Simulation summary

Calculations on an AbBcA BaCcB-stacked α-In2Se3 bilayer with the fourfold-coordinated sides facing outward (layers pressed together at 4 GPa, registry given from bottom to top, anions as capital letters) with DFT-LDA (remark: not checked against measurements; a layer's own planes slip at some shifts, so it may keep its form only by symmetry) yield an interlayer spacing between the facing atomic planes of 2.410 Å, an electrostatic potential step (vacuum above minus below) of 72.9 mV, an interlayer shear mode of rigid layers of 22.7 cm-1, an interlayer breathing mode of rigid layers of 40.1 cm-1 and a mean electrostatic potential at the upper layer's atoms minus the lower's of 73.2 mV. Calculations on rhombohedral-stacked bilayer BN (Ab Bc from bottom to top) (layers pressed together at 0.5 GPa, registry given from bottom to top, anions as capital letters) with optB86b-vdW (remark: not checked against measurements; sensitive to the choice of valence shells) yield an interlayer spacing between the facing atomic planes of 3.222 Å. With r2SCAN+rVV10, we obtain for a bilayer of WSSe (S-W-Se from the bottom) in AbA CbC stacking (site order: bottom to top, uppercase = anion) an interlayer spacing between the facing atomic planes of 3.291 Å, an interlayer shear mode of rigid layers of 11.0 cm-1 and an interlayer breathing mode of rigid layers of 24.8 cm-1. Calculations on a 1T-PtSe2 bilayer in the AA (AbC AbC) configuration (site order: bottom to top, uppercase = anion) with r2SCAN+rVV10 yield an interlayer spacing between the facing atomic planes of 2.856 Å, an interlayer shear mode of rigid layers of 19.3 cm-1 and an interlayer breathing mode of rigid layers of 21.3 cm-1. With DFT-LDA, we obtain for an antiparallel bilayer of HfSe2 in AbC AcB stacking (under a vertical pressure of 8 GPa, sites lettered from the bottom, anions in capitals) (remark: not checked against measurements) an interlayer spacing between the facing atomic planes of 2.503 Å, an electrostatic potential step (vacuum above minus below) of 125.2 mV, an interlayer shear mode of rigid layers of 24.8 cm-1, an interlayer breathing mode of rigid layers of 59.1 cm-1 and a mean electrostatic potential at the upper layer's atoms minus the lower's of 91.2 mV. Calculations on an antiparallel bilayer of WSi2N4 on MoSi2N4 in AbBcBbA BaAcAaB stacking (anion positions in capital letters, lowest plane first, strained to remove the lattice mismatch) with DFT-LDA (remark: not checked against measurements) yield an interlayer spacing between the facing atomic planes of 2.853 Å, an electrostatic potential step (vacuum above minus below) of 0.6 mV, an interlayer shear mode of rigid layers of 23.2 cm-1 and an interlayer breathing mode of rigid layers of 29.2 cm-1. With DFT-LDA, we obtain for a parallel-aligned InSe homobilayer with AbbA-BccB stacking order (anion sites in capitals, lowest plane first, at a biaxial strain of -1%) (remark: not checked against measurements) an interlayer spacing between the facing atomic planes of 2.894 Å, an electrostatic potential step (vacuum above minus below) of -18.4 mV, an interlayer shear mode of rigid layers of 13.8 cm-1, an interlayer breathing mode of rigid layers of 24.3 cm-1 and a mean electrostatic potential at the upper layer's atoms minus the lower's of -19.6 mV. With DFT-LDA, we obtain for an antiparallel bilayer of PtSe2 on HfS2 in AbC AcB stacking (sites lettered from the bottom, anions in capitals, strained to a common lattice) (remark: not checked against measurements) an interlayer spacing between the facing atomic planes of 2.887 Å, an electrostatic potential step (vacuum above minus below) of -12.2 mV, an interlayer shear mode of rigid layers of 15.1 cm-1 and an interlayer breathing mode of rigid layers of 31.2 cm-1. With rev-vdW-DF2, we obtain for a parallel bilayer of CdI2-type PbCl2 on InSe in AbbA BcA stacking (anion positions in capital letters, lowest plane first, strained to remove the lattice mismatch) (remark: not checked against measurements; sensitive to the choice of valence shells) an interlayer spacing between the facing atomic planes of 2.980 Å. With rev-vdW-DF2, we obtain for a parallel bilayer of WSe2 in AbA BcB stacking (under a vertical pressure of 2 GPa, sites lettered from the bottom, anions in capitals) (remark: not checked against measurements; sensitive to the choice of valence shells) an interlayer spacing between the facing atomic planes of 2.976 Å. With optB86b-vdW, we obtain for an H-type WSe2/MoSe2 heterobilayer with AbA/BaB stacking (bottom/top) (anion positions in capital letters, lowest plane first, strained to remove the lattice mismatch) (remark: not checked against measurements; sensitive to the choice of valence shells) an interlayer spacing between the facing atomic planes of 3.180 Å. With r2SCAN+rVV10, we obtain for 3R-stacked bilayer WS2 (AbA BcB) (anion sites in capitals, lowest plane first, at a biaxial strain of -4%) (remark: not checked against measurements) an interlayer spacing between the facing atomic planes of 3.188 Å, an electrostatic potential step (vacuum above minus below) of -40.3 mV, an interlayer shear mode of rigid layers of 15.7 cm-1, an interlayer breathing mode of rigid layers of 28.3 cm-1, a splitting of the top two valence bands at K of 45 meV and a mean electrostatic potential at the upper layer's atoms minus the lower's of -38.8 mV. Calculations on an AbbA BcA-stacked parallel PtS2-on-GaS heterobilayer (anion positions in capital letters, lowest plane first, strained to remove the lattice mismatch) with optB86b-vdW (remark: not checked against measurements; sensitive to the choice of valence shells) yield an interlayer spacing between the facing atomic planes of 2.969 Å. With DFT-LDA, we obtain for a parallel heterobilayer of HfS2 on ZrS2 with AbC AbC stacking (anion positions in capital letters, lowest plane first, strained to remove the lattice mismatch) (remark: not checked against measurements) an interlayer spacing between the facing atomic planes of 2.771 Å, an electrostatic potential step (vacuum above minus below) of 44.6 mV, an interlayer shear mode of rigid layers of 20.8 cm-1 and an interlayer breathing mode of rigid layers of 41.2 cm-1. With r2SCAN+rVV10, we obtain for a 180°-twisted HfS2 bilayer with AbC AcB stacking (layers pressed together at 2 GPa, registry given from bottom to top, anions as capital letters) (remark: not checked against measurements) an interlayer spacing between the facing atomic planes of 2.862 Å, an electrostatic potential step (vacuum above minus below) of 35.5 mV, an interlayer shear mode of rigid layers of 18.4 cm-1, an interlayer breathing mode of rigid layers of 43.3 cm-1, a mean electrostatic potential at the upper layer's atoms minus the lower's of 25.0 mV and an electron transfer from the lower layer to the upper of -0.85 ×10¹² cm⁻². With r2SCAN+rVV10, we obtain for a bilayer of α-In2Se3-type Ga2Se3 (fourfold side down) in AbBcA BaAcB stacking (site order: bottom to top, uppercase = anion) an interlayer spacing between the facing atomic planes of 3.276 Å, an interlayer shear mode of rigid layers of 12.0 cm-1 and an interlayer breathing mode of rigid layers of 22.1 cm-1.